Simulation summary

## N on O's site in amorphous In-Ga oxide (In:Ga = 1:5), at an O site originally bonded to Ga at 1.89 Å, Ga at 1.93 Å, Ga at 2.06 Å, Ga at 2.28 Å
DD-PBE0 results
remark: a learned potential made the glass; not checked against measurements, and a related check on crystals missed; a single hole may be bound too weakly; one site in one model; includes a lasting rearrangement of the glass
effective U parameter (correlation energy): 0.26 eV

## interstitial H near the interface of Al2O3 on Al0.25Ga0.75N(0001), 2.4 Å into the amorphous Al2O3 from interface 1, the Ga face, (0001), of Al0.25Ga0.75N against Al2O3, bonded to 1 O at charge +1, bonded to 3 Al at charge -1
HSE results
remark: one site in one model; its depth differs with its charge; this method missed its lab check
effective correlation energy U (negative for negative-U behavior), charge state 0: -3.37 eV

## interstitial oxygen in amorphous indium gallium zinc oxide (In:Ga:Zn = 5:1:6), peroxo site, q = 0 geometry: d(O–Ga) = 1.88 Å, d(O–Zn) = 1.98 Å, d(O′–Zn) = 1.98 and 2.01 Å
r²SCAN results
remark: a learned potential made the glass; not checked against measurements, and a related check on crystals missed; a single hole may be bound too weakly; one site in one model; includes a lasting rearrangement of the glass
effective U parameter (correlation energy): -0.38 eV

## nitrogen-on-oxygen substitutional defect in amorphous indium-gallium-zinc oxide (In:Ga:Zn molar ratio of 1:3:2), O site coordinated by two Ga (1.84, 2.01 Å) and two Zn (1.98, 2.16 Å) in the pristine host
r²SCAN results
remark: a learned potential made the glass; not checked against measurements, and a related check on crystals missed; a single hole may be bound too weakly; one site in one model
effective U parameter (correlation energy): -0.44 eV

## interstitial C near the interface of SiO2 on 4H-SiC(1-100), 3.9 Å into the 4H-SiC from interface 1, bonded to 1 C + 2 Si at charge +2, bonded to 1 C + 3 Si at charge -2
r²SCAN results
remark: one site in one model; the same calculation in HSE06 missed its lab check
effective correlation energy U (negative for negative-U behavior), charge state +1: 0.68 eV
effective correlation energy U (negative for negative-U behavior), charge state 0: 0.85 eV
effective correlation energy U (negative for negative-U behavior), charge state -1: 0.48 eV

## an O vacancy near the interface of amorphous HfO2 on amorphous InGaZnO4, 4.0 Å into the amorphous InGaZnO4 from interface 1, at a site bonded to 3 Ga
HSE results
remark: one site in one model; includes a wider rearrangement of the stack; not converged with the cell's size; a lower structure may be missing; this method missed its lab check
effective correlation energy U (negative for negative-U behavior), charge state +1: -1.51 eV

## interstitial O in amorphous InGaZnO4, at a site where it rests at charge 0 as a peroxide ion, with O bonded to Ga at 1.86 Å, and O bonded to Zn at 2.01 Å, In at 2.15 Å
HSE06 (relaxed in HSE06) results
remark: a learned potential made the glass; not checked against measurements, and a related check on crystals missed; one site in one model
effective U parameter (correlation energy): -0.88 eV

## molecule of O2 occupying an interstice in an amorphous oxide of In and Zn in the atomic ratio 5:1, at a site beside a void where it rests at charge 0 as a triplet O2 molecule, with O bonded to In at 2.65 Å, and O bonded to In at 2.54 Å
r²SCAN results
remark: a learned potential made the glass; not checked against measurements, and a related check on crystals missed; one site in one model
effective U parameter (correlation energy): 0.94 eV

## interfacial Si dangling bond with two Si and one Ge neighbours at SiO2 on Si0.75Ge0.25(110) coherently strained to Si, located in Si0.75Ge0.25, interface 2 at a distance of 0.9 Å
r²SCAN results
remark: one site in one model; the same calculation in HSE06 failed its lab check on Si and SiC
effective correlation energy U (negative for negative-U behavior), charge state 0: 0.89 eV

## Si DB with Si_2O backbonding near the interface of Al2O3/SiO2/Si(001), in the silicon, 0.6 Å away from interface 1 with SiO2, top (001) face
r²SCAN results
remark: one site in one model; the same calculation in HSE06 failed its lab check
effective correlation energy U (negative for negative-U behavior), charge state 0: 0.94 eV

## interstitial H near the interface of GeO2 on Ge(001), 0.8 Å into the amorphous GeO2 from interface 1, bonded to 1 O at charge +1, bonded to 1 O at charge -1
HISS results
remark: one site in one model; includes a wider rearrangement of the stack; the H stays a proton, with its electrons on the stack's own atoms; the same calculation in HSE06 missed its lab check
effective correlation energy U (negative for negative-U behavior), charge state 0: -0.70 eV

## self-trapped holes (a peroxide at charge +2) in amorphous In-Ga-Zn oxide (In:Ga:Zn = 1:2:1), on atoms within a few Å of an O site at the top of the valence band, originally bonded to Zn at 1.89 Å, Zn at 1.92 Å, Zn at 1.94 Å
r²SCAN results
remark: a learned potential made the glass; not checked against measurements, and a related check on crystals missed; a single hole may be bound too weakly; one site in one model; includes a lasting rearrangement of the glass; the holes would rather be in the valence band
effective U parameter (correlation energy): -0.01 eV

## N_O in amorphous In-Zn oxide (In:Zn = 1:3), on a fourfold-coordinated O site with Zn (1.95, 1.99, 2.04 Å) and In (2.08 Å) neighbors in the pristine host
HISS results
remark: a learned potential made the glass; not checked against measurements, and a related check on crystals missed; a single hole may be bound too weakly; one site in one model; may include the glass's own relaxation
effective U parameter (correlation energy): -0.41 eV

## near-interface oxygen vacancy in a-Hf0.5Zr0.5O2/a-SiO2, layer: amorphous Hf0.5Zr0.5O2, distance from interface 1: 2.7 Å, bonded atoms: 2 Hf + 1 Zr
TASK results
remark: one site in one model; includes a wider rearrangement of the stack; not converged with the cell's size; a lower structure may be missing; the same calculation in HSE06 missed its lab check
effective correlation energy U (negative for negative-U behavior), charge state +1: -0.49 eV

## molecule of O2 occupying an interstice in an amorphous oxide of Ga and Zn in the atomic ratio 2:1, site next to a void, relaxing at q = 0 to triplet O2 with no O–metal bonds
HISS results
remark: a learned potential made the glass; not checked against measurements, and a related check on crystals missed; one site in one model
effective U parameter (correlation energy): 0.45 eV

## interstitial molecular O2 in amorphous In-Ga-Zn-O with In:Ga:Zn of 2:1:2, mean over sites beside voids
r²SCAN results
remark: a learned potential made the glass; not checked against measurements, and a related check on crystals missed
effective U parameter (correlation energy): 0.30 eV

## N_O in amorphous Ga-Zn oxide (Ga:Zn = 1:1), O site originally coordinated by two Ga at 1.80 and 1.83 Å and one Zn at 1.95 Å
r²SCAN results
remark: a learned potential made the glass; not checked against measurements, and a related check on crystals missed; a single hole may be bound too weakly; one site in one model
effective U parameter (correlation energy): 0.82 eV

## N on O's site in amorphous In-Ga-Zn oxide (In:Ga:Zn = 2:3:1), mean over sites
DD-PBE0 results
remark: a learned potential made the glass; not checked against measurements, and a related check on crystals missed; a single hole may be bound too weakly
effective U parameter (correlation energy): -0.24 eV

## O_i defect in amorphous In-Zn oxide, cation ratio In:Zn = 1:2, mean across sites
HSE06 (relaxed in HSE06) results
remark: a learned potential made the glass; not checked against measurements, and a related check on crystals missed
effective U parameter (correlation energy): -0.88 eV

## O_i defect in amorphous In-Zn oxide, cation ratio In:Zn = 1:5, at a site where it rests at charge 0 as a peroxide ion, with O bonded to In at 2.19 Å, Zn at 2.32 Å, and O bonded to Zn at 1.99 Å, Zn at 2.02 Å, In at 2.34 Å
DD-PBE0 results
remark: a learned potential made the glass; not checked against measurements, and a related check on crystals missed; a single hole may be bound too weakly; one site in one model; includes a lasting rearrangement of the glass
effective U parameter (correlation energy): -0.07 eV

## SiO2 on (111)-oriented Si, Si dangling bond (backed by three Si, a centre of the Pb family) near the interface, 0.8 Å from interface 2 on the Si side
HISS results
remark: one site in one model; the same calculation in HSE06 failed its lab check
effective correlation energy U (negative for negative-U behavior), charge state 0: 1.11 eV

## interstitial oxygen in amorphous indium gallium zinc oxide (In:Ga:Zn = 1:3:6), where the defect of charge 0 is a peroxide species, each O coordinated to Ga and Zn, the first at 1.88 and 2.04 Å, the second at 1.99 and 2.00 Å, respectively
DD-PBE0 results
remark: a learned potential made the glass; not checked against measurements, and a related check on crystals missed; a single hole may be bound too weakly; one site in one model; a lower form of another sort isn't counted
effective U parameter (correlation energy): -1.35 eV

## interstitial O near the a-Al2O3/a-InGaZnO4 interface, at a depth of 5.0 Å in amorphous Al2O3 from interface 2, bonded to 2 Al + 1 O for q = 0 and to 3 Al for q = -2
TASK results
remark: one site in one model; not converged with the cell's size; the same calculation in HSE06 missed its lab check
effective correlation energy U (negative for negative-U behavior), charge state -1: -0.01 eV

## interstitial molecular O2 in amorphous In-Ga-Zn-O with In:Ga:Zn of 2:1:1, at a site beside a void where it rests at charge 0 as a triplet O2 molecule, with O bonded to In at 2.61 Å, and O bonded to Zn at 2.30 Å
HSE results
remark: a learned potential made the glass; not checked against measurements, and a related check on crystals missed; one site in one model; includes a lasting rearrangement of the glass
effective U parameter (correlation energy): 0.33 eV

## interstitial oxygen in amorphous indium gallium zinc oxide (In:Ga:Zn = 3:1:1), peroxide when q = 0, with d(O–In) = 2.19, 2.25 Å for one O, d(O–Zn) = 2.05 Å and d(O–In) = 2.23 Å for the other
HSE results
remark: a learned potential made the glass; not checked against measurements, and a related check on crystals missed; a single hole may be bound too weakly; one site in one model; includes a lasting rearrangement of the glass
effective U parameter (correlation energy): -0.81 eV

## O_i defect in amorphous In-Ga oxide, cation ratio In:Ga = 1:2, peroxo site, q = 0 geometry: d(O–Ga) = 1.95 Å, d(O–In) = 2.18 Å, d(O′–In) = 2.14 and 2.15 Å
DD-PBE0 results
remark: a learned potential made the glass; not checked against measurements, and a related check on crystals missed; a single hole may be bound too weakly; one site in one model; includes a lasting rearrangement of the glass
effective U parameter (correlation energy): -1.35 eV

## N_O in amorphous Ga-Zn oxide (Ga:Zn = 1:5), O site, d(O–Zn) = 1.90, 1.95, 1.99, 2.06 Å in the pristine structure
HSE results
remark: a learned potential made the glass; not checked against measurements, and a related check on crystals missed; a single hole may be bound too weakly; one site in one model
effective U parameter (correlation energy): 0.38 eV

## nitrogen-on-oxygen substitutional defect in amorphous indium-gallium-zinc oxide (In:Ga:Zn molar ratio of 4:1:1), O site, d(O–In) = 2.05, 2.18, 2.26, 2.46 Å in the pristine structure
HSE results
remark: a learned potential made the glass; not checked against measurements, and a related check on crystals missed; a single hole may be bound too weakly; one site in one model
effective U parameter (correlation energy): 0.33 eV

## interstitial H defect in the near-interface region of a HfO2/SiO2/Si0.75Ge0.25(001) stack with the Si0.75Ge0.25 strained to match Si, 0.7 Å into the amorphous SiO2 from interface 4, the lower (001) face of Si0.75Ge0.25 against SiO2, bonded to 1 O at charge +1, bonded to 1 Si at charge -1
HSE results
remark: one site in one model; the defect moves or rebonds away from this site; not converged with the cell's size; its depth differs with its charge; this method missed its lab check
effective correlation energy U (negative for negative-U behavior), charge state 0: -2.06 eV

## O vacancy near an interface of the Hf0.5Zr0.5O2/SiO2/Si(001) stack, 1.7 Å into the amorphous SiO2 from interface 3, the second interface of SiO2 with Hf0.5Zr0.5O2, at a site bonded to 2 Si
HSE results
remark: one site in one model; not converged with the cell's size; this method missed its lab check
effective correlation energy U (negative for negative-U behavior), charge state +1: -1.92 eV

## interstitial O near the a-Al2O3/a-InGa3Zn2O8 interface, 0.9 Å into the amorphous InGa3Zn2O8 from interface 2, bonded to 1 Al + 1 Ga + 1 O at charge +2, bonded to 1 Ga + 1 In + 1 Zn at charge -2
HSE results
remark: one site in one model; includes a wider rearrangement of the stack; the defect moves or rebonds away from this site; not converged with the cell's size; its depth differs with its charge; this method missed its lab check
effective correlation energy U (negative for negative-U behavior), charge state 0: 1.38 eV
effective correlation energy U (negative for negative-U behavior), charge state -1: -0.92 eV

## an O vacancy near the interface of Al2O3 on GaN(0001), 3.6 Å into the amorphous Al2O3 from interface 1, the Ga face, (0001), of GaN against Al2O3, at a site bonded to 3 Al
HISS results
remark: one site in one model; a lower structure may be missing; the same calculation in HSE06 missed its lab check
effective correlation energy U (negative for negative-U behavior), charge state +1: -0.07 eV